{"formula": "O diffusion along the Σ13 (31-40)[0001] symmetric tilt grain boundary in hcp Ru", "xc": "DFT (PBEsol)", "remark": "the same calculation in r2SCAN missed its lab check", "segregation energy from its most stable site in bulk Ru (negative if bound) [eV]": -1.99}